First-principles data

At the r²SCAN with half a core hole level, an O atom (neighbours Ga at 1.87 Å (which has 5 O), Zn at 1.90 Å (4 O), In at 2.05 Å (6 O)) in amorphous InGaZnO4 cooled from the melt at 270 K/ps (quenched sample #5, defects: none, rearranged to lower energy, broadening: 1 eV, energy calibration: measured ZnO peak) (remark: such values missed their lab check; a learned potential made the glass) shows an oxygen K-edge photoabsorption onset (defined by σ reaching 0.25 Mb) of 532.50 eV, a center of gravity of the O K-edge absorption from 528 to 548 eV of 538.99 eV, an O K-edge NEXAFS peak position (1st of 3) of 535.0 eV, an energy position of oxygen K-edge XANES peak 2 of 3 of 538.1 eV and an energy of the 3rd of 3 peaks in the O K-edge XAS spectrum of 541.4 eV.
According to r²SCAN with half a core hole, an O atom (neighbours In at 2.03 Å (which has 6 O), In at 2.04 Å (5 O), In at 2.10 Å (5 O)) in a-InZnO (In:Zn = 5:1) (defect-free, melt-quenched sample 3, broadened by 1 eV, energy scale aligned to the experimental peak of ZnO) (remark: such values missed their lab check; a learned potential made the glass) has an oxygen K-edge photoabsorption onset (defined by σ reaching 0.25 Mb) of 531.48 eV, a center of gravity of the O K-edge absorption from 528 to 548 eV of 538.70 eV, an O K-edge NEXAFS peak position (1st of 3) of 536.0 eV, an energy position of oxygen K-edge XANES peak 2 of 3 of 537.8 eV and an energy of the 3rd of 3 peaks in the O K-edge XAS spectrum of 546.2 eV.
According to r²SCAN with a full core hole, an O atom (neighbours Ga at 1.94 Å (which has 4 O), In at 2.17 Å (5 O), In at 2.18 Å (6 O), In at 2.24 Å (6 O)) in a-InGaO (In:Ga = 2:1) (quenched sample #5, defects: none, rearranged to lower energy, broadening: 1 eV, energy calibration: measured ZnO peak) (remark: such values missed their lab check; a learned potential made the glass) has an oxygen K-edge photoabsorption onset (defined by σ reaching 0.25 Mb) of 532.27 eV, a center of gravity of the O K-edge absorption from 528 to 548 eV of 538.54 eV, an O K-edge NEXAFS peak position (1st of 2) of 533.7 eV and an energy position of oxygen K-edge XANES peak 2 of 2 of 539.7 eV.
According to r²SCAN with a full core hole, an O atom (of a hydroxyl; neighbours Zn at 2.07 Å (which has 4 O), In at 2.16 Å (5 O), In at 2.20 Å (6 O); H at 0.966 Å; 0.97 Å from the defect) at interstitial H (charge +1; as a hydroxyl; nearest metals Zn at 2.5 Å, Zn at 2.6 Å, In at 2.6 Å, In at 2.6 Å and Zn at 2.8 Å) in a-InZnO (In:Zn = 1:2) (1 eV line broadening, absolute energy scale set by the measured peak of ZnO) (remark: such values missed their lab check; a learned potential made the glass) has an oxygen K-edge photoabsorption onset (defined by σ reaching 0.25 Mb) of 533.26 eV, a center of gravity of the O K-edge absorption from 528 to 548 eV of 539.42 eV, an O K-edge NEXAFS peak position (1st of 2) of 535.7 eV and an energy position of oxygen K-edge XANES peak 2 of 2 of 538.8 eV.